Q: What does LAK + Landauer transport give for Si at the Σ7 (111) twist grain boundary in fcc Cu (substituting for Cu, 0.86 solute atoms per nm²) (remark: the same calculation in r2SCAN missed its lab check on pure metals' clean boundaries; the solute changed the boundary's structure; may not be converged)?
A: The specific resistance added to the clean boundary's is 0.005 fΩ m², the specific resistance is 0.110 fΩ m², the mean electron reflection probability is 10.9 % and the Landauer conductance per area is 0.9936 ×10¹⁵ S/m².